First-principles data

crystal & space group & theory & result \\
\hline
Na$_5$NbO$_5$ & No. 15 & r²SCAN+SOC & valence-band spin splitting 0.00 meV; valence-band spin-splitting constant 0.00 eV Å; spin splitting of the conduction band 0.00 meV; linear spin-splitting coefficient of the conduction band 0.00 eV Å \\
Li$_4$FeSbTe$_2$O$_{12}$ & No. 1 & r²SCAN+U shifted to the HSE06 gap & lowest photon energy with direct absorption coefficient α$_{dir}$ ≥ 1 μm⁻¹ 3.85 eV; calculated absorption edge offset above E$_g$ 0.46 eV; lowest photon energy with direct absorption coefficient α$_{dir}$ ≥ 10 μm⁻¹ 4.10 eV; direct optical absorption coefficient α at λ = 589 nm 0.00 per μm; η$_{max}$ of an ideal 0.5 μm thick solar cell (direct transitions only) 0.3 % \\
Na$_2$CoPdO$_4$ & No. 10 & r²SCAN+U & average Bader volume of Na 7.5 Å^3; average Bader volume of Co 7.6 Å^3; average Bader volume of Pd 13.0 Å^3; average Bader volume of O 12.0 Å^3 \\
YbCo$_2$Al$_8$ & No. 55 & r2SCAN meta-GGA & calculated E$_g$ 0.0 eV \\